First-principles data

Within DFT (r2SCAN), La2Ni8GaCu (space group P-6m2) is found to have a volume of 14.4 Å³ per atom.
Within DFT-PBE, Au2In (space group P63/mmc) is found to have a volume of 19.7 Å³ per atom.
Within DFT (r2SCAN), the magnesium zinc oxide Mg2ZnO3 (space group P-3m1, no. 164) (+2.4% equibiaxial strain in (0001), other strain components zero) is found to have a hole effective mass m_h* harmonically averaged over directions of 1.134 m0, a strain energy E_s of 13.48 meV per atom and a mean in-plane stress (negative in compression) of 9.520 GPa.
the Mg-Tl-Ga compound Mg10TlGa (space group C2, no. 5) (-4.5% equibiaxial strain in (001), other strain components zero) was studied in SevenNet-l3i5 (machine-learned potential), where its strain energy E_s equals 25.75 meV per atom and its mean in-plane stress (negative in compression) equals -4.547 GPa.
Within DFT (r2SCAN), half-Heusler HfNiSi (+3% biaxial strain parallel to (001)) is found to have an effective mass of electrons of 0.83 m0.
Within DFT-PBEsol, the Zr-Nb-Pt compound ZrNbPt2 (space group Amm2, no. 38) is found to have an enthalpy of formation of -0.76 eV atom⁻¹.
ordered Hf0.5Ti0.5Se2 (space group P-4m2, no. 115) (pressure: 4 GPa) was studied in DFT-PBEsol, where its volume equals 20.9 Å³ per atom.
Si4CGe3 (space group Amm2, no. 38) (ε_[010] = -0.8%, uniaxial) was studied in DFT-PBEsol (remark: doubtful), where its DOS within ~0.2 eV of E_F equals 0.134 states/eV per atom.
the barium bismuth niobium oxide Ba2BiNbO6 (space group Pmm2, no. 25) was studied in SevenNet-0 (machine-learned potential) (remark: without LO-TO splitting), where its highest Γ-point phonon frequency equals 728 1/cm.
Within DFT (LDA), a two-dimensional structure of Bi2Se2Te is found to have a calculated min. direct gap of 1.244 eV.
Cd2MnWO6 (space group Fm-3m) was studied in PBE+U, where its lattice parameter a equals 7.998 Å.
Within DFT (r2SCAN), HfZr2Nb2N5 (space group R3m) (at 16 GPa) is found to have a lattice parameter a of 3.132 Å, a c of 38.33 Å, a volumetric mass density of 9.434 g cm⁻³, an average nearest-neighbor distance of 2.202 Å, a minimum first-shell distance around Hf of 2.188 Å and a maximum distance from Hf to its first-shell neighbors of 2.211 Å.